DFT results

## Co1 F5 K2 (space group C2/m, #12)
PBE+U results
E_f: -2.71 eV atom⁻¹

## Ca2P (space group R-3m), -1% biaxial strain in the (0001) plane
LDA results
average DOS within approximately ±0.2 eV of the Fermi level: 0.606 states/eV per atom
average v_F: 2.945 10⁵ m/s
strain energy E_s: 1.189 meV/atom
average in-plane stress (tensile positive): -0.763 GPa